[Si(C2O4)(OH)3]- (solvent: water), trigonal bipyramidal, singlet, ligand bound by 2 carboxyl O; ligand, in any protonation state: oxalate by B3LYP-D4/C-PCM with no outer waters → bond distance from silicon to the nearest carboxyl oxygen of the ligand 1.761 angstrom, longest Si–O(carboxyl) bond length 1.890 angstrom, shortest Si–O(hydroxide) distance 1.661 angstrom, Si–OH bond length (max) 1.704 angstrom
hydrogen interstitial close to the amorphous Al2O3/amorphous SiO2 interface, 2.1 Å deep in the amorphous Al2O3 measured from interface #1, number of bonds: 1 to O for charge +1 e, 2 to Al for charge -1 e by TASK (remark: one site in one model; its depth differs with its charge; the same calculation in HSE06 missed its lab check) → effective Hubbard correlation energy U of the defect at charge 0 -3.21 eV
formation of the PdBr⁺/O⁻ ion pair in electron collisions with free PdOBr molecules by B2GP-PLYP-D3(BJ)//ωB97X-D3(BJ) (remark: not checked against measurements) → 0 K thermochemical threshold energy 10.24 eV
the gas-phase silylation NbBr5 + SiH4 → Nb(SiH3)Br4 + HBr by ωB97M-V//ωB97X-D3(BJ) (remark: not checked against measurements) → enthalpy of the singlet transition state relative to the separated reactants at 298 K 107.1 kJ mol⁻¹
gas-phase reaction P(NEtMe)3 → P(NHMe)(NEtMe)2 + C2H4 by PBE0-D3(BJ) → imaginary frequency of the transition state (absolute value) 603 cm-1, breaking C-H bond length in the transition state 1.802 angstrom, breaking N-C bond length in the transition state 1.559 angstrom, N-H distance of the forming bond at the TS 1.109 angstrom
Si (Fd-3m), ordered alloy with As on 1 of 32 Si sites, neutral Si31As cell of symmetry I-43m, in shear on (111) along [11-2], other stresses relaxed by r2SCAN → shear stress (true) at 42% applied shear strain 9.02 GPa, shear stress (true) at 45.5% applied shear strain 8.58 GPa
Ru(dmpd)2 adsorbed on Ru(10-11), dmpd: 2,4-dimethylpentadienyl by rev-vdW-DF2 → ΔE_ZPE upon adsorption -0.16 eV, Bader net charge Q_ads -0.16 e, ΔΦ_ads at an area of 1.59 nm² per adsorbate -1.34 eV, highest harmonic wavenumber of the adsorbate 3082 cm-1
ZrI4 adsorbed on hydroxylated α-Al2O3(0001), with 15.3 bridging OH per nm², coverage 0.73 per nm², intact by r²SCAN+rVV10 (remark: not checked against measurements) → electronic adsorption energy ΔE_ads, exothermic negative -2.80 eV